DFT results

a-Bi₂O₃-Ga₂O₃-TeO₂ (35.1 mol% Ga₂O₃ and 24.6 mol% TeO₂, balance Bi₂O₃) by r²SCAN+rVV10 (remark: a learned potential made the glass) -> average Born effective charge of Bi 3.94 e, average Born effective charge of Ga 3.00 e, average Born effective charge of O -2.25 e, average Born effective charge of Te 3.71 e
amorphous Mn56Co31Hf13 by r2SCAN meta-GGA (remark: a learned potential made the glass; some cells are partly ordered) -> mass density (ρ) 8.37 g/cm³
amorphous As13Se58S29 by r²SCAN+rVV10 (remark: a learned potential made the glass) -> vibrational specific heat (harmonic, T = 100 K) 0.252 J/g·K, vibrational specific heat (harmonic, T = 150 K) 0.304 J/g·K, vibrational specific heat (harmonic, T = 200 K) 0.332 J/g·K, vibrational specific heat (harmonic, T = 250 K) 0.348 J/g·K, vibrational specific heat (harmonic, T = 300 K) 0.358 J/g·K, vibrational specific heat (harmonic, T = 400 K) 0.369 J/g·K
a-B₂O₃-P₂O₅-Al₂O₃ (23 mol% P₂O₅ and 18 mol% Al₂O₃, balance B₂O₃) by r²SCAN+rVV10 (remark: a learned potential made the glass) -> electronic dielectric constant 2.23, static dielectric constant (electronic + ionic) 4.21
amorphous Al2O3, Mn on Al's site by HSE06 hybrid DFT (remark: this method missed its lab check; a learned potential made the glass) -> std. dev. over sites, vertical level vs. VBM, +1 → 0 0.22 eV, std. dev. over sites, vertical level vs. VBM, 0 → -1 0.58 eV, std. dev. over sites, vertical level vs. VBM, -1 → 0 0.73 eV
Al₁₆Cu₂₃Mo₆₁ metallic glass by r2SCAN meta-GGA (remark: a learned potential made the glass; some cells are partly ordered) -> KG electrical resistivity at room temperature 145 μΩ·cm
a-In₁₁Se₅₂Sn₇Te₃₀ by r²SCAN+rVV10 (remark: a learned potential made the glass; its conductivities tend to be high) -> κ_min (Cahill-Pohl, 300 K) 0.27 W/(m K), Cahill–Pohl κ_min in the high-temperature limit 0.28 W/(m K), longitudinal sound speed cL 2.36 km s⁻¹, transverse speed of sound 1.29 km s⁻¹
a-B₅₉N₄₁ (mass density 3.486 g cm⁻³) by r²SCAN+rVV10 (remark: a learned potential made the glass; the glass is under strong stress; this method failed its lab check; its conductivities tend to be low) -> Allen–Feldman κ at 600 K 3.87 W/(m K)